First-principles data

r²SCAN run on Au₃Cu₇ in C2/m, +2.4% [100] uniaxial strain, lateral dimensions fixed finished: average distance from each atom to its closest neighbor = 2.634 Å, smallest first-neighbour distance of gold = 2.607 Å, maximum first-shell bond length around gold = 2.839 Å